Relaxed structures from a DFT study of the ligand transfer F* + AlCl(CH3)2 → CH3* + AlFCl(CH3), which hands CH3 to a top Zr atom (originally bonded to 5 F and 3 O; already with 1 CH3 in place of as many F) on fluorinated monoclinic ZrO2(-111), with 18.0 F per nm²

They can include metastable forms and reference structures, such as a clean host or a free molecule. Learned potentials proposed many of the starting structures, and made any amorphous part.

A slab (AlC3ClF47H9O48Zr36), relaxed in r2SCAN+rVV10 with the first 48 atoms held:
145
Lattice="11.9703 0 0 -4.9808 11.1149 0 0 0 27.5" pbc="T T F"
F 9.416 1.998 6.005
F 3.769 5.708 6.004
F -1.879 9.416 6
F 6.556 1.361 6.582
F 0.907 5.067 6.582
F 7.224 8.771 6.582
F 2.499 2.951 6.812
F 8.819 6.657 6.812
F 3.168 10.36 6.813
F -0.054 2.424 6.918
F 6.268 6.127 6.92
F 0.618 9.832 6.919
F 1.662 0.015 7.116
F 7.983 3.722 7.116
F 2.332 7.427 7.116
F 10.669 0.321 7.457
F 5.018 4.027 7.456
F -0.633 7.733 7.457
Zr 9.733 2.516 7.792
Zr 4.082 6.221 7.793
Zr -1.568 9.925 7.79
O 4.276 0.652 7.855
O -1.375 4.358 7.854
O 4.945 8.062 7.856
Zr 6.382 0.217 8.083
Zr 0.73 3.923 8.081
Zr 7.05 7.628 8.082
Zr 3.832 2.529 8.253
Zr -1.818 6.235 8.253
Zr 4.502 9.94 8.254
F 8.421 0.907 8.529
F 2.77 4.612 8.528
F -2.88 8.319 8.529
Zr 0.496 0.382 8.725
Zr 6.815 4.087 8.724
Zr 1.165 7.793 8.724
F 1.828 2.098 8.913
F 8.149 5.802 8.914
F 2.499 9.507 8.915
O 5.924 2.207 8.965
O 0.273 5.912 8.964
O 6.593 9.617 8.966
O -0.662 2.122 9.224
O 5.658 5.827 9.225
O 0.008 9.533 9.225
O 8.57 3.279 9.473
O 2.92 6.984 9.473
O -2.73 10.69 9.473
O 3.854 2.955 10.201
O -1.791 6.679 10.192
O 4.52 10.369 10.223
O 1.005 3.956 10.521
O 7.325 7.666 10.529
O 6.679 0.245 10.558
O 0.22 0.292 10.846
O 6.547 3.979 10.841
O 0.898 7.705 10.845
Zr -0.106 5.734 11.145
Zr 5.542 2.026 11.154
Zr 6.223 9.442 11.168
O 4.25 0.467 11.31
Zr -0.28 2.374 11.337
O -1.419 4.166 11.278
Zr 6.037 6.07 11.31
O 4.924 7.871 11.324
Zr 0.405 9.784 11.359
Zr 8.619 3.537 11.516
O 4.059 5.443 11.522
Zr 2.957 7.247 11.529
Zr -2.689 10.958 11.541
O 9.72 1.728 11.581
O -1.559 9.157 11.572
Zr 2.796 3.878 11.75
Zr -2.848 7.588 11.743
Zr 8.458 0.129 11.807
O 1.789 1.915 12.013
O 8.097 5.605 11.996
O 2.466 9.294 12.078
O 7.325 1.944 12.429
O 1.658 5.667 12.382
O -3.957 9.387 12.379
O 4.513 2.958 12.707
O -1.194 6.59 12.695
O 5.138 10.305 12.765
O -0.2 2.768 13.374
O 6.016 6.233 13.375
O 0.494 10.145 13.403
O 3.294 7.406 13.638
O 2.612 0.111 13.669
O 8.867 3.749 13.657
O -3.287 7.379 13.846
O 2.414 3.722 13.903
F 0.146 0.176 13.951
F 0.754 7.519 14.038
O 3.077 11.063 14.02
Zr 1.486 1.869 14.112
Zr 7.79 5.528 14.085
Zr 2.162 9.176 14.198
F 6.475 3.773 14.279
F 6.308 8.619 14.352
F 5.56 1.413 14.501
F -0.111 5.095 14.526
Zr 7.731 1.981 14.571
O 9.773 1.574 14.746
Zr 4.426 3.399 14.743
Zr 1.993 5.751 14.655
Zr -1.266 7.091 14.709
O -1.514 9.025 14.715
Zr -3.604 9.403 14.71
Zr 5.242 10.778 14.791
O 4.024 5.324 15.033
Zr -1.416 3.438 15.142
Zr 4.936 7.11 15.083
Zr -0.721 10.86 15.113
F 4.05 9.153 15.322
F 3.205 1.863 15.431
F -2.444 5.491 15.407
F 6.728 6.051 15.739
F 0.318 2.191 15.751
F 0.989 9.663 15.773
F 2.478 7.359 15.866
F 8.458 3.274 16.007
F 6.838 10.193 15.992
F -2.709 10.743 16.032
F -3.42 8.129 16.181
F 7.206 1.026 16.328
F 1.768 4.72 16.252
F -0.239 6.911 16.326
F 5.296 3.197 16.439
F 4.621 0.293 16.897
F 5.05 7.464 16.932
C -1.112 3.824 17.278
Cl 9.717 0.088 17.387
H -0.086 4.118 17.501
H -1.814 4.553 17.686
H 10.671 2.853 17.756
H 2.147 9.165 18.001
Al 7.568 0.596 18.082
H 8.258 2.994 18.683
C 1.896 9.997 18.662
H 0.811 10.004 18.79
H 6.55 2.721 18.996
C 7.541 2.263 19.062
H 2.338 9.765 19.637
H 7.754 2.11 20.123

A slab (AlC3ClF47H9O48Zr36), relaxed in r2SCAN+rVV10 with the first 48 atoms held:
145
Lattice="11.9703 0 0 -4.9808 11.1149 0 0 0 27.5" pbc="T T F"
F 9.416 1.998 6.005
F 3.769 5.708 6.004
F -1.879 9.416 6
F 6.556 1.361 6.582
F 0.907 5.067 6.582
F 7.224 8.771 6.582
F 2.499 2.951 6.812
F 8.819 6.657 6.812
F 3.168 10.36 6.813
F -0.054 2.424 6.918
F 6.268 6.127 6.92
F 0.618 9.832 6.919
F 1.662 0.015 7.116
F 7.983 3.722 7.116
F 2.332 7.427 7.116
F 10.669 0.321 7.457
F 5.018 4.027 7.456
F -0.633 7.733 7.457
Zr 9.733 2.516 7.792
Zr 4.082 6.221 7.793
Zr -1.568 9.925 7.79
O 4.276 0.652 7.855
O -1.375 4.358 7.854
O 4.945 8.062 7.856
Zr 6.382 0.217 8.083
Zr 0.73 3.923 8.081
Zr 7.05 7.628 8.082
Zr 3.832 2.529 8.253
Zr -1.818 6.235 8.253
Zr 4.502 9.94 8.254
F 8.421 0.907 8.529
F 2.77 4.612 8.528
F -2.88 8.319 8.529
Zr 0.496 0.382 8.725
Zr 6.815 4.087 8.724
Zr 1.165 7.793 8.724
F 1.828 2.098 8.913
F 8.149 5.802 8.914
F 2.499 9.507 8.915
O 5.924 2.207 8.965
O 0.273 5.912 8.964
O 6.593 9.617 8.966
O -0.662 2.122 9.224
O 5.658 5.827 9.225
O 0.008 9.533 9.225
O 8.57 3.279 9.473
O 2.92 6.984 9.473
O -2.73 10.69 9.473
O 3.853 2.955 10.201
O -1.792 6.679 10.191
O 4.519 10.368 10.222
O 1.005 3.956 10.521
O 7.324 7.665 10.527
O 6.679 0.244 10.558
O 0.22 0.291 10.846
O 6.546 3.98 10.84
O 0.898 7.704 10.845
Zr -0.104 5.734 11.142
Zr 5.541 2.026 11.152
Zr 6.224 9.441 11.167
O 4.25 0.466 11.308
Zr -0.281 2.374 11.339
O -1.418 4.167 11.278
Zr 6.036 6.07 11.313
O 4.924 7.871 11.324
Zr 0.404 9.782 11.359
Zr 8.62 3.54 11.517
O 4.058 5.443 11.522
Zr 2.957 7.247 11.531
Zr -2.689 10.956 11.541
O 9.719 1.729 11.579
O -1.56 9.155 11.571
Zr -2.852 7.587 11.741
Zr 8.458 0.129 11.803
Zr 2.795 3.877 11.751
O 1.788 1.914 12.011
O 8.095 5.608 11.999
O 2.465 9.294 12.077
O 7.325 1.946 12.424
O 1.659 5.666 12.385
O -3.958 9.383 12.378
O 4.51 2.957 12.705
O -1.193 6.594 12.69
O 5.137 10.305 12.762
O -0.196 2.768 13.378
O 6.013 6.23 13.38
O 0.489 10.136 13.405
O 3.301 7.412 13.64
O 2.621 0.11 13.663
O 8.871 3.756 13.655
F 0.15 0.165 13.943
O 2.414 3.72 13.905
O -3.285 7.376 13.851
F 0.761 7.516 14.029
O 3.074 11.062 14.013
Zr 1.491 1.861 14.109
Zr 7.789 5.527 14.092
Zr 2.164 9.177 14.199
F 6.473 3.771 14.263
F 6.298 8.614 14.347
F 5.556 1.408 14.492
F -0.123 5.091 14.512
Zr 7.728 1.982 14.56
O 9.767 1.58 14.719
Zr 4.428 3.398 14.741
Zr 1.986 5.745 14.661
Zr -1.263 7.084 14.696
O -1.523 9.019 14.736
Zr -3.614 9.398 14.716
Zr 5.24 10.784 14.784
O 4.015 5.32 15.047
Zr 4.93 7.109 15.088
Zr -0.723 10.854 15.112
Zr -1.406 3.429 15.155
F 4.048 9.168 15.341
F 3.208 1.864 15.432
F -2.439 5.492 15.422
F 0.304 2.14 15.738
F 6.718 6.036 15.744
F 0.99 9.658 15.773
F 2.49 7.351 15.867
F 8.447 3.277 15.996
F 6.822 10.191 15.991
F -2.725 10.755 16.023
F 1.716 4.708 16.247
F -3.465 8.136 16.192
F 7.205 1.018 16.314
F -0.209 6.929 16.304
F 5.312 3.191 16.43
F 4.615 0.283 16.898
F 5.055 7.472 16.935
C -1.073 3.867 17.293
Cl 9.752 0.2 17.382
H -0.885 4.936 17.436
H -0.23 3.317 17.709
H 9.989 3.608 17.844
H 2.3 9.149 17.975
Al 7.581 0.599 18.067
H 7.597 3.136 18.454
C 1.973 9.967 18.619
H 0.885 9.917 18.694
C 7.478 2.247 19.077
H 6.505 2.33 19.57
H 2.378 9.759 19.616
H 8.237 2.29 19.863

A slab (AlC3ClF47H9O48Zr36), relaxed in r2SCAN+rVV10 with the first 48 atoms held:
145
Lattice="11.9703 0 0 -4.9808 11.1149 0 0 0 27.5" pbc="T T F"
F 9.416 1.998 6.005
F 3.769 5.708 6.004
F -1.879 9.416 6
F 6.556 1.361 6.582
F 0.907 5.067 6.582
F 7.224 8.771 6.582
F 2.499 2.951 6.812
F 8.819 6.657 6.812
F 3.168 10.36 6.813
F -0.054 2.424 6.918
F 6.268 6.127 6.92
F 0.618 9.832 6.919
F 1.662 0.015 7.116
F 7.983 3.722 7.116
F 2.332 7.427 7.116
F 10.669 0.321 7.457
F 5.018 4.027 7.456
F -0.633 7.733 7.457
Zr 9.733 2.516 7.792
Zr 4.082 6.221 7.793
Zr -1.568 9.925 7.79
O 4.276 0.652 7.855
O -1.375 4.358 7.854
O 4.945 8.062 7.856
Zr 6.382 0.217 8.083
Zr 0.73 3.923 8.081
Zr 7.05 7.628 8.082
Zr 3.832 2.529 8.253
Zr -1.818 6.235 8.253
Zr 4.502 9.94 8.254
F 8.421 0.907 8.529
F 2.77 4.612 8.528
F -2.88 8.319 8.529
Zr 0.496 0.382 8.725
Zr 6.815 4.087 8.724
Zr 1.165 7.793 8.724
F 1.828 2.098 8.913
F 8.149 5.802 8.914
F 2.499 9.507 8.915
O 5.924 2.207 8.965
O 0.273 5.912 8.964
O 6.593 9.617 8.966
O -0.662 2.122 9.224
O 5.658 5.827 9.225
O 0.008 9.533 9.225
O 8.57 3.279 9.473
O 2.92 6.984 9.473
O -2.73 10.69 9.473
O 3.854 2.96 10.199
O -1.8 6.66 10.198
O 4.518 10.378 10.203
O 6.661 0.248 10.525
O 1.01 3.942 10.519
O 7.323 7.659 10.517
O 0.223 0.285 10.841
O 6.542 3.995 10.843
O 0.893 7.692 10.841
Zr 5.565 2.017 11.126
Zr -0.086 5.719 11.12
Zr 6.207 9.444 11.147
O 4.251 0.458 11.309
Zr -0.286 2.355 11.339
O -1.395 4.167 11.321
Zr 6.025 6.078 11.348
O 4.913 7.871 11.29
Zr 0.388 9.773 11.338
O 9.711 1.746 11.548
Zr 8.603 3.547 11.548
Zr 2.963 7.247 11.548
Zr -2.689 10.949 11.531
O 4.073 5.436 11.564
O -1.586 9.138 11.557
Zr -2.883 7.579 11.732
Zr 8.438 0.178 11.769
Zr 2.774 3.866 11.751
O 1.788 1.888 12.03
O 8.075 5.631 12.037
O 2.446 9.316 12.023
O 7.316 1.97 12.39
O 1.679 5.655 12.38
O -3.99 9.365 12.386
O 4.465 2.909 12.685
O -1.163 6.63 12.671
O 5.16 10.354 12.706
O -0.263 2.541 13.397
O 6.07 6.422 13.438
O 0.403 10.023 13.397
O 8.948 3.829 13.641
O 2.629 0.026 13.659
O 3.369 7.519 13.66
O 2.366 3.651 13.891
O -3.217 7.391 13.899
F 0.868 7.501 13.95
O 3.042 11.102 13.903
F 6.447 3.866 13.964
Zr 1.474 1.789 14.149
Zr 7.82 5.539 14.147
Zr 2.176 9.233 14.13
F 0.154 0.041 14.176
F 5.53 1.261 14.336
F -0.092 4.951 14.344
F 6.215 8.779 14.531
Zr 4.457 3.35 14.622
Zr -1.126 7.052 14.609
O 4.05 5.265 14.734
Zr 1.969 5.667 14.722
Zr -3.622 9.373 14.683
Zr 5.086 10.798 14.72
Zr 7.56 2.011 14.775
O 9.636 1.607 14.955
O -1.549 8.931 14.998
Zr -1.447 3.408 15.114
Zr -0.739 10.794 15.119
Zr 4.898 7.059 15.187
F 3.283 1.837 15.419
F -2.325 5.582 15.439
F 3.887 9.272 15.459
F 0.367 2.279 15.77
F 6.725 6.048 15.784
F 1.014 9.591 15.756
F 8.302 3.552 15.928
F 5.826 2.909 16.033
F 0.226 6.619 16.042
F 2.801 7.127 15.961
F -2.904 10.833 15.97
F 1.879 4.532 16.248
F 7.443 0.839 16.271
F 8.104 8.372 16.282
F 6.072 10.675 16.37
F 4.569 0.189 16.903
F 5.469 8.044 16.907
C -1.212 3.76 17.277
H -0.214 4.155 17.491
Cl 4.575 5.473 17.61
H 10.693 2.771 17.749
H -1.975 4.406 17.711
H 7.825 6.323 18.366
Al 5.479 7.306 18.588
H 3.202 8.391 18.991
C 7.314 6.945 19.106
H 7.892 7.867 19.211
C 4.129 8.297 19.564
H 4.469 9.309 19.803
H 7.368 6.42 20.064
H 3.871 7.817 20.513

A slab (C2F46H6O48Zr36), relaxed in r2SCAN+rVV10 with the first 48 atoms held:
138
Lattice="11.9703 0 0 -4.9808 11.1149 0 0 0 27.5" pbc="T T F"
F 9.416 1.998 6.005
F 3.769 5.708 6.004
F -1.879 9.416 6
F 6.556 1.361 6.582
F 0.907 5.067 6.582
F 7.224 8.771 6.582
F 2.499 2.951 6.812
F 8.819 6.657 6.812
F 3.168 10.36 6.813
F -0.054 2.424 6.918
F 6.268 6.127 6.92
F 0.618 9.832 6.919
F 1.662 0.015 7.116
F 7.983 3.722 7.116
F 2.332 7.427 7.116
F 10.669 0.321 7.457
F 5.018 4.027 7.456
F -0.633 7.733 7.457
Zr 9.733 2.516 7.792
Zr 4.082 6.221 7.793
Zr -1.568 9.925 7.79
O 4.276 0.652 7.855
O -1.375 4.358 7.854
O 4.945 8.062 7.856
Zr 6.382 0.217 8.083
Zr 0.73 3.923 8.081
Zr 7.05 7.628 8.082
Zr 3.832 2.529 8.253
Zr -1.818 6.235 8.253
Zr 4.502 9.94 8.254
F 8.421 0.907 8.529
F 2.77 4.612 8.528
F -2.88 8.319 8.529
Zr 0.496 0.382 8.725
Zr 6.815 4.087 8.724
Zr 1.165 7.793 8.724
F 1.828 2.098 8.913
F 8.149 5.802 8.914
F 2.499 9.507 8.915
O 5.924 2.207 8.965
O 0.273 5.912 8.964
O 6.593 9.617 8.966
O -0.662 2.122 9.224
O 5.658 5.827 9.225
O 0.008 9.533 9.225
O 8.57 3.279 9.473
O 2.92 6.984 9.473
O -2.73 10.69 9.473
O 3.851 2.97 10.205
O -1.796 6.667 10.199
O 4.522 10.369 10.192
O 6.654 0.253 10.519
O 1.009 3.954 10.533
O 7.331 7.639 10.508
O 0.224 0.288 10.839
O 6.549 3.995 10.842
O 0.889 7.695 10.84
Zr -0.086 5.722 11.127
Zr 6.239 9.423 11.115
Zr 5.537 2.036 11.156
O 4.242 0.462 11.298
Zr -0.28 2.365 11.344
O -1.407 4.168 11.33
Zr 6.029 6.064 11.326
O 4.924 7.87 11.303
Zr 0.387 9.785 11.344
Zr 8.608 3.534 11.542
O 4.062 5.45 11.547
Zr 2.953 7.259 11.543
Zr -2.693 10.947 11.547
O 9.711 1.736 11.566
O -1.565 9.14 11.589
Zr 8.42 0.164 11.727
Zr -2.875 7.581 11.746
Zr 2.798 3.877 11.774
O 1.79 1.9 12.022
O 8.105 5.603 12.041
O 2.426 9.325 12.028
O 7.308 1.971 12.395
O 1.674 5.674 12.397
O -3.977 9.354 12.357
O 4.504 2.941 12.721
O -1.182 6.618 12.682
O 5.17 10.328 12.654
O -0.256 2.621 13.39
O 6.042 6.276 13.393
O 0.454 10.165 13.42
O 3.325 7.546 13.639
O 2.64 0.06 13.665
O 8.877 3.748 13.731
O 2.375 3.689 13.909
O -3.255 7.388 13.904
F 0.809 7.568 13.932
O 3.125 11.078 13.854
F 0.184 0.084 13.961
Zr 1.478 1.817 14.121
Zr 7.785 5.533 14.131
Zr 2.169 9.258 14.17
F 6.456 3.77 14.348
F 6.234 8.658 14.344
F -0.11 4.972 14.383
F 5.559 1.428 14.622
Zr -1.173 7.065 14.617
Zr 5.187 10.747 14.596
Zr 7.716 1.958 14.7
Zr 1.93 5.73 14.739
Zr 4.38 3.395 14.755
Zr -3.68 9.382 14.787
O 9.785 1.519 14.945
O 4.005 5.337 14.903
O -1.574 8.957 14.961
Zr 4.879 7.129 15.113
Zr -0.749 10.824 15.128
Zr -1.432 3.389 15.178
F 3.201 1.817 15.429
F -2.357 5.553 15.424
F 3.983 9.291 15.442
F 0.356 2.206 15.768
F 6.679 6.019 15.765
F 0.974 9.574 15.768
F 2.675 7.25 15.918
F 0.186 6.655 16.048
F 6.525 10.316 16.05
F -2.889 10.811 16.009
F 7.486 0.729 16.183
F 1.904 4.574 16.264
F 8.16 8.227 16.294
F 5.099 3.289 16.532
C 8.246 3.287 16.546
H 7.168 3.09 16.689
H 8.333 4.345 16.787
F 4.526 0.161 16.934
F 5.105 7.54 16.941
C -0.958 3.913 17.283
H 8.714 2.727 17.354
H 0.071 4.266 17.357
H -1.006 2.97 17.843
H -1.622 4.632 17.764

A slab (AlC3ClF47H9O48Zr36), relaxed in r2SCAN+rVV10 with the first 48 atoms held:
145
Lattice="11.9703 0 0 -4.9808 11.1149 0 0 0 27.5" pbc="T T F"
F 9.416 1.998 6.005
F 3.769 5.708 6.004
F -1.879 9.416 6
F 6.556 1.361 6.582
F 0.907 5.067 6.582
F 7.224 8.771 6.582
F 2.499 2.951 6.812
F 8.819 6.657 6.812
F 3.168 10.36 6.813
F -0.054 2.424 6.918
F 6.268 6.127 6.92
F 0.618 9.832 6.919
F 1.662 0.015 7.116
F 7.983 3.722 7.116
F 2.332 7.427 7.116
F 10.669 0.321 7.457
F 5.018 4.027 7.456
F -0.633 7.733 7.457
Zr 9.733 2.516 7.792
Zr 4.082 6.221 7.793
Zr -1.568 9.925 7.79
O 4.276 0.652 7.855
O -1.375 4.358 7.854
O 4.945 8.062 7.856
Zr 6.382 0.217 8.083
Zr 0.73 3.923 8.081
Zr 7.05 7.628 8.082
Zr 3.832 2.529 8.253
Zr -1.818 6.235 8.253
Zr 4.502 9.94 8.254
F 8.421 0.907 8.529
F 2.77 4.612 8.528
F -2.88 8.319 8.529
Zr 0.496 0.382 8.725
Zr 6.815 4.087 8.724
Zr 1.165 7.793 8.724
F 1.828 2.098 8.913
F 8.149 5.802 8.914
F 2.499 9.507 8.915
O 5.924 2.207 8.965
O 0.273 5.912 8.964
O 6.593 9.617 8.966
O -0.662 2.122 9.224
O 5.658 5.827 9.225
O 0.008 9.533 9.225
O 8.57 3.279 9.473
O 2.92 6.984 9.473
O -2.73 10.69 9.473
O 3.854 2.955 10.201
O -1.791 6.68 10.191
O 4.519 10.368 10.223
O 1.005 3.955 10.52
O 7.325 7.666 10.528
O 6.679 0.244 10.558
O 0.22 0.292 10.846
O 6.547 3.979 10.841
O 0.898 7.705 10.845
Zr -0.105 5.733 11.143
Zr 5.542 2.025 11.154
Zr 6.223 9.442 11.168
O 4.25 0.467 11.309
Zr -0.279 2.373 11.337
O -1.419 4.166 11.277
Zr 6.037 6.07 11.31
O 4.925 7.871 11.325
Zr 0.405 9.783 11.36
Zr 8.62 3.536 11.516
O 4.059 5.443 11.522
Zr 2.957 7.247 11.53
Zr -2.689 10.958 11.542
O 9.719 1.728 11.579
O -1.559 9.156 11.573
Zr -2.849 7.588 11.742
Zr 8.457 0.129 11.807
Zr 2.796 3.877 11.75
O 1.79 1.915 12.013
O 8.097 5.606 11.996
O 2.466 9.294 12.08
O 7.325 1.944 12.428
O 1.658 5.666 12.381
O -3.958 9.387 12.378
O 4.512 2.958 12.707
O -1.194 6.59 12.692
O 5.137 10.306 12.764
O -0.2 2.764 13.374
O 6.017 6.233 13.375
O 0.491 10.142 13.405
O 3.295 7.405 13.639
O 2.615 0.111 13.667
O 8.868 3.749 13.655
O -3.284 7.381 13.848
O 2.414 3.722 13.903
F 0.148 0.174 13.952
F 0.755 7.52 14.03
O 3.076 11.063 14.022
Zr 1.486 1.868 14.112
Zr 7.791 5.528 14.085
Zr 2.161 9.176 14.201
F 6.475 3.774 14.274
F 6.306 8.619 14.348
F 5.561 1.412 14.499
F -0.11 5.091 14.518
Zr 7.73 1.982 14.571
O 9.771 1.575 14.749
Zr 4.426 3.4 14.742
Zr 1.991 5.752 14.656
Zr -1.262 7.089 14.702
O -1.516 9.024 14.732
Zr -3.607 9.403 14.714
Zr 5.24 10.778 14.79
O 4.023 5.325 15.034
Zr -1.416 3.438 15.142
Zr 4.938 7.11 15.081
Zr -0.723 10.861 15.115
F 4.052 9.152 15.321
F 3.207 1.864 15.43
F -2.441 5.493 15.406
F 6.728 6.049 15.739
F 0.319 2.195 15.752
F 0.991 9.668 15.776
F 2.471 7.365 15.862
F 8.455 3.281 16.002
F 6.832 10.194 15.993
F -2.717 10.752 16.029
F -3.443 8.135 16.188
F 7.205 1.037 16.333
F 1.765 4.721 16.253
F -0.229 6.902 16.317
F 5.301 3.197 16.437
F 4.616 0.295 16.898
F 5.047 7.458 16.931
C -1.12 3.821 17.279
Cl 9.713 0.083 17.388
H -0.095 4.115 17.508
H -1.823 4.551 17.684
H 10.658 2.851 17.758
H 2.118 9.189 18.026
Al 7.572 0.614 18.088
H 8.153 3.065 18.565
C 1.879 10.029 18.682
H 0.795 10.052 18.81
C 7.584 2.281 19.068
H 6.562 2.653 19.194
H 2.318 9.798 19.659
H 8.006 2.156 20.069

A slab (AlC3ClF47H9O48Zr36), relaxed in r2SCAN+rVV10 with the first 48 atoms held:
145
Lattice="11.9703 0 0 -4.9808 11.1149 0 0 0 27.5" pbc="T T F"
F 9.416 1.998 6.005
F 3.769 5.708 6.004
F -1.879 9.416 6
F 6.556 1.361 6.582
F 0.907 5.067 6.582
F 7.224 8.771 6.582
F 2.499 2.951 6.812
F 8.819 6.657 6.812
F 3.168 10.36 6.813
F -0.054 2.424 6.918
F 6.268 6.127 6.92
F 0.618 9.832 6.919
F 1.662 0.015 7.116
F 7.983 3.722 7.116
F 2.332 7.427 7.116
F 10.669 0.321 7.457
F 5.018 4.027 7.456
F -0.633 7.733 7.457
Zr 9.733 2.516 7.792
Zr 4.082 6.221 7.793
Zr -1.568 9.925 7.79
O 4.276 0.652 7.855
O -1.375 4.358 7.854
O 4.945 8.062 7.856
Zr 6.382 0.217 8.083
Zr 0.73 3.923 8.081
Zr 7.05 7.628 8.082
Zr 3.832 2.529 8.253
Zr -1.818 6.235 8.253
Zr 4.502 9.94 8.254
F 8.421 0.907 8.529
F 2.77 4.612 8.528
F -2.88 8.319 8.529
Zr 0.496 0.382 8.725
Zr 6.815 4.087 8.724
Zr 1.165 7.793 8.724
F 1.828 2.098 8.913
F 8.149 5.802 8.914
F 2.499 9.507 8.915
O 5.924 2.207 8.965
O 0.273 5.912 8.964
O 6.593 9.617 8.966
O -0.662 2.122 9.224
O 5.658 5.827 9.225
O 0.008 9.533 9.225
O 8.57 3.279 9.473
O 2.92 6.984 9.473
O -2.73 10.69 9.473
O 3.854 2.963 10.197
O -1.799 6.671 10.194
O 4.521 10.376 10.218
O 6.67 0.247 10.546
O 1.007 3.944 10.509
O 7.32 7.658 10.52
O 0.223 0.289 10.847
O 6.549 3.993 10.839
O 0.895 7.703 10.838
Zr 5.546 2.028 11.148
Zr -0.087 5.718 11.119
Zr 6.214 9.445 11.167
O 4.246 0.464 11.307
Zr -0.277 2.367 11.336
O -1.407 4.17 11.293
Zr 6.034 6.071 11.312
O 4.92 7.871 11.328
Zr 0.396 9.786 11.344
Zr 8.613 3.548 11.532
O 4.069 5.444 11.533
Zr 2.949 7.236 11.528
Zr -2.69 10.948 11.546
O 9.719 1.741 11.575
O -1.565 9.146 11.578
Zr -2.872 7.584 11.741
Zr 8.453 0.163 11.793
Zr 2.792 3.879 11.756
O 1.799 1.906 12.02
O 8.079 5.619 12.04
O 2.462 9.305 12.046
O 7.321 1.964 12.403
O 1.663 5.656 12.362
O -3.966 9.367 12.372
O 4.495 2.957 12.691
O -1.171 6.615 12.673
O 5.137 10.323 12.756
O -0.226 2.675 13.377
O 6.032 6.292 13.401
O 0.466 10.127 13.402
O 8.93 3.804 13.648
O 3.301 7.401 13.631
O 2.625 0.066 13.684
F 0.158 0.144 13.944
O 2.395 3.714 13.91
O -3.237 7.375 13.879
F 0.833 7.542 13.939
O 3.082 11.092 13.976
Zr 1.49 1.839 14.115
Zr 2.176 9.232 14.133
F 6.465 3.792 14.188
Zr 7.816 5.526 14.152
F -0.088 4.997 14.388
F 6.317 8.64 14.365
F 5.511 1.396 14.453
Zr -1.158 7.063 14.615
Zr 7.679 1.992 14.658
Zr 4.417 3.372 14.718
Zr 1.959 5.728 14.76
Zr -3.61 9.388 14.751
Zr 5.235 10.788 14.782
O 9.744 1.575 14.897
O -1.495 8.96 14.881
O 4.042 5.302 15.003
Zr 4.911 7.09 15
Zr -1.417 3.428 15.123
Zr -0.711 10.835 15.146
F 4.056 9.122 15.21
F 3.211 1.843 15.444
F -2.346 5.563 15.435
F 0.34 2.196 15.753
F 6.653 6.019 15.77
F 1.053 9.625 15.765
F 8.398 3.464 15.951
F 2.754 7.219 15.963
F 6.82 10.264 16.003
F -2.725 10.746 16.048
F 0.207 6.679 16.057
F -3.63 8.168 16.244
F 7.203 1.136 16.265
F 1.846 4.578 16.284
F 5.354 3.217 16.382
F 4.62 0.214 16.929
F 5.27 7.8 16.912
C -1.139 3.782 17.275
Cl 4.469 10.862 17.366
H -0.118 4.078 17.525
H 10.655 2.791 17.72
H -1.858 4.48 17.704
Al 5.016 8.863 18.399
H 2.538 8.231 18.459
H 7.494 9.48 18.535
C 3.36 8.231 19.18
C 6.757 9.056 19.22
H 3.454 7.212 19.567
H 7.146 8.091 19.56
H 3.049 8.862 20.017
H 6.712 9.708 20.097
